{"formula": "CaZn2MnF8", "sg": "I-4", "xc": "r²SCAN+U", "remark": "elastically unstable", "elastic constant (C16) [GPa]": 14.7}
{"formula": "La6MgGe2Se14", "sg": "P3", "xc": "r²SCAN+rVV10", "bulk modulus [GPa]": 57}